Compound	Space group	System	Theory	Remark	Result
VSSe	-	sheet	DFT-r2SCAN	-	electron affinity (EA) 5.46 eV
CaFeO2	Cmmm	-	DFT-PBE	not the ground state	maximum spin magnetic moment on a single atom 3.467 μB